According to vdW-DF, the tetragonal WRhPtNi (100) surface [I-4m2] (5.7 Å thick) has a work function of 4.74 eV.
At the r²SCAN level, gold replacing platinum in tetragonal TiCo2Pt [P4/mmm] (dopant: Au, 25%) shows a lattice constant a of 3.725 Å, a lattice constant c of 3.737 Å and a mean distance from the doped site to its 12 nearest neighbours of 2.655 Å.
According to GGA-PBEsol, hexagonal Zr4AsN2S [P-6m2] has a density of states within about 0.2 eV of the Fermi level of 0.371 states/eV per atom, a shear modulus (Hill average) of 108.5 GPa, a Young's modulus (Hill average) of 272.6 GPa, an elastic constant C11 of 293.6 GPa, an elastic constant C12 of 111.4 GPa and an elastic constant C13 of 137.0 GPa.
According to DSH, chlorine replacing iodine (next to 3 Mg) in triclinic Mg2VI6 [P-1] (1/24 substitution) has a calculated widest gap near the Fermi level of 4.972 eV, a calculated gap between filled and empty levels of 4.972 eV, a net spin moment of the cell of 12 μB and a largest spin moment on one atom of 2.731 μB.